LiBeF₃ (Ama2, no. 40)
functional: r2SCAN+rVV10
volumetric mass density: 1.85 g/cm^3
E_compound − E_competing phases: 51 meV atom⁻¹
energy of cohesion: 5.00 eV per atom

NbPt₂Sn₂ (R3m, no. 160)
functional: r²SCAN
volumetric mass density: 10.09 g/cm^3
energy of cohesion: 5.20 eV per atom
DOS at E_F: 0.67 per eV per atom